When gaseous Co(NH2)2Cp(CO) is calculated with ωB97X-D3(BJ), the μ is 3.21 D.

We ran HISS on the F_O defect in a-In-Ga-Zn-O with a cation ratio of In:Ga:Zn = 1:1:2 (O site, first coordination shell in the undefected structure: 2 Ga (1.84, 1.88 Å) + 1 Zn (1.97 Å)) (remark: a learned potential made the glass; not checked against measurements; one site in one model; includes a lasting rearrangement of the glass) and found that its trap depth E_c − E_t (+/−) is -0.65 eV.